Calculated properties

rhombohedral GaCuSrBa in R3m by r2SCAN+rVV10 -> net magnetic moment μ 0.1 μB per atom
hexagonal GaCa6N5 (10-11) in P63/mcm, top layer CaN, then Ca, from the bulk band edges by r²SCAN -> IP 3.6 eV
orthorhombic InLiK2As2 in Cmce, V_{As} defect, 8f lattice site located at 0, 0.1, 0.23 by r2SCAN+rVV10 with HSE06 band edges (remark: further charges may be stable) -> emission linewidth at room temperature for hole capture by the 0 charge state 0.31 eV
GeO2 in P3121, Ag migration by the interstitial mechanism, α-quartz, charge +1 by HSE -> migration energy along [0 0 1] 0.15 eV